Calculated properties

Formula, System, Theory, Remark, Result
N-on-O substitutional defect near the amorphous Al2O3/amorphous In3GaZn2O8 heterointerface, 0.1 Å into the amorphous In3GaZn2O8 from interface 1, HISS, one site in one model; one charge is only metastable; the glass itself may hold the carrier; includes a wider rearrangement of the stack; an unsure charge correction; its depth differs with its charge; the same calculation in HSE06 missed its lab check, (+3/+2) charge transition level above the VBM of amorphous In3GaZn2O8 3.26 eV
N-on-O substitutional defect near the amorphous HfO2/amorphous In3GaZn2O8 heterointerface, 0.5 Å into the amorphous In3GaZn2O8 from interface 1, HISS, one site in one model; a metastable level in HSE06; includes a wider rearrangement of the stack; its depth differs with its charge; the same calculation in HSE06 missed its lab check, (+4/+3) charge transition level above the VBM of amorphous In3GaZn2O8 1.89 eV